First-principles data

| Formula | System | Theory | Remark | Shortest bond length Al-N [Å] | Longest bond length Al-N [Å] | Bond length Al-Cl (to the adsorbate) [Å] |
|---|---|---|---|---|---|---|
| bare AlN(10-10) | surface Al atom (bonded to 3 N, and to Cl of the adsorbate; level with the adsorbate-free surface's top heavy atom; one of 2 alike) beside the adsorbed product of the step Si2Cl6 → SiCl3* + SiCl3* (SiCl3 = trichlorosilyl), coverage 1.08 per nm² | r2SCAN+rVV10 | the product may have lower forms | 1.79 | 1.87 | 2.34 |